When amorphous Si0.7Lu0.3O1.85 on 4H-SiC is calculated with dielectric-dependent PBE0 (remark: a learned potential made the glass), the calculated insulator gap is 7.935 eV.
We ran r2SCAN+rVV10 on a ThP (100) (Fm-3m)/Zr5Si3 (10-10) (P6_3/mcm) junction and found that its work of separation is 2.61 J/m², its shortest distance across is 2.64 Å and its contact potential is -0.76 eV.
When La2SiO5 (10-1) (P2_1/c) deposited on CaPdF6 (01-12) (R-3) is calculated with r2SCAN+rVV10 with HSE06 band edges, the valence offset (film less substrate) is 2.71 eV and the conduction offset (film less substrate) is 4.51 eV.
When BaNb4O6 (100) (P4/mmm)/BiInO3 (110) (Pna2_1) is calculated with r2SCAN+rVV10 with HSE06 band edges (remark: this method failed a lab check: a barrier's change between two metals on one substrate), the hole barrier is 2.37 eV.
We ran r2SCAN+rVV10 on P4mm BaTiO3(100) on R-3m MgAl2Se4(0001) and found that its work of separation is 0.31 J/m², its shortest distance across is 3.13 Å and its interface dipole is 0.31 eV.
When YSi2 (10-11) (P6/mmm)/MoS2 (0001) (R3m) is calculated with r2SCAN+rVV10 with HSE06 band edges (remark: this method failed a lab check: a barrier's change between two metals on one substrate), the electron barrier is 0.34 eV and the hole barrier is 1.08 eV.
When Ag3Sb in contact with diamond (110) is calculated with DFT (r2SCAN), the interface energy is 4.37 J/m².
When CdS0.5625Se0.4375/ZnSe0.5625Te0.4375 on InP(001) is calculated with HSE06 + spin-orbit coupling, the electron barrier from the first layer into the second is 0.928 eV, the hole barrier from the first layer into the second is -0.740 eV, the calculated first layer's gap is 1.697 eV and the calculated second layer's gap is 1.885 eV.
We ran r2SCAN+rVV10 on the Pb (110)/1L MoTe2 junction and found that its unrelaxed work of separation is 0.447 J/m², its spacing is 3.203 Å, its work function of the contact is 3.772 eV and its change of vacuum level on adding the sheet is 0.335 eV.
We ran a dielectric-dependent hybrid + spin-orbit coupling on the SrTiO3–PbHf0.5Ti0.5O3 heterointerface grown on SrTiO3(001) (remark: this method failed a lab check: barrier for electrons) and found that its electron barrier from the first layer into the second is 0.505 eV.
When Ni2In3 (0001) (P-3m1)/Sb2S3 (100) (Pnma) is calculated with r2SCAN+rVV10 with HSE06 band edges (remark: this method failed a lab check: a barrier's change between two metals on one substrate), the electron barrier is 0.59 eV and the hole barrier is 1.19 eV.
When Re3Rh on amorphous ZrO2 is calculated with DFT (r2SCAN) (remark: a learned potential made the glass), the work function of the parted electrode is 4.528 eV and the unrelaxed work of separation is 2.456 J/m².
When amorphous Be0.8Sr0.2O on 4H-SiC is calculated with r2SCAN with hybrid band edges (remark: a learned potential made the glass), the hole barrier is 2.754 eV.
When a TaRu (111) (P4/mmm)/Au2O3 (110) (Fdd2) junction is calculated with r2SCAN+rVV10, the shortest distance across is 1.80 Å and the interface dipole is -2.40 eV.
When an YTaO4 (010) (P2/c)/CaGeN2 (110) (I-42d) junction is calculated with r2SCAN+rVV10, the work of separation is 1.42 J/m², the shortest distance across is 2.16 Å and the interface dipole is 0.71 eV.
When a Pd3Cr gate on amorphous SiO2 is calculated with DFT (r2SCAN) (remark: a learned potential made the glass), the effective work function is 4.579 eV, the work function of the parted electrode is 4.690 eV and the unrelaxed work of separation is 0.494 J/m².
We ran DFT (r2SCAN) on Mg2Y in contact with AlGaN2 (0001) and found that its interface energy is -0.55 J/m².
We ran r2SCAN+rVV10 on a RuAl (110) (Pm-3m)/FeNi3 (110) (Pm-3m) junction and found that its work of separation is 4.23 J/m², its shortest distance across is 2.34 Å and its contact potential is 0.46 eV.
When VH2 in contact with 6H-SiC (000-1) is calculated with r2SCAN with HSE06 band edges (remark: this method failed its lab check), the electron barrier is 0.93 eV and the hole barrier is 1.98 eV.
We ran r2SCAN+rVV10 on Cu(111) on Sc2O3(110) (bixbyite structure) and found that its spacing is 2.03 Å.
When an a-SiO2/largely crystalline HfO2 stack with a dipole layer of 75% P/25% Dy oxide is calculated with r2SCAN with HSE06's opening (remark: a learned potential made the glass; 4f levels left out), the calculated slab gap is 4.803 eV.
We ran DFT (r2SCAN) on a crystalline Pd3V gate on amorphous ZrO2 (remark: a learned potential made the glass; this method failed its lab check) and found that its effective work function is 4.539 eV.
We ran r2SCAN+rVV10 on a Ti3Al (0001) (P6_3/mmc)/BaCu2O2 (100) (I4_1/amd) junction and found that its shortest distance across is 1.90 Å and its interface dipole is 2.25 eV.
When B_Ge at the NiGe(001)/Ge(001) interface (sheet concentration of 1.03×10¹⁴ atoms/cm²) is calculated with DFT (r2SCAN) (remark: another sort of site lies lower; the contact is strongly strained; an idealized interface; this method failed its lab check), the energy relative to the main interface site (in place of Ge, in the second atomic layer of NiGe) is 0.00 eV and the energy relative to the main interface site (in place of Ge, in the interior of NiGe) is 0.82 eV.